Computed values

rhodium arsenide RhAs$_4$ (C2/m, No. 12) | r²SCAN+rVV10 | crystallographic density D$_x$: 6.51 g cm⁻³ | ΔE vs. competing phases: 44 meV atom⁻¹ | cohesive energy: 3.97 eV per atom | electronic density of states at the Fermi level N(E$_F$): 0.01 per eV per atom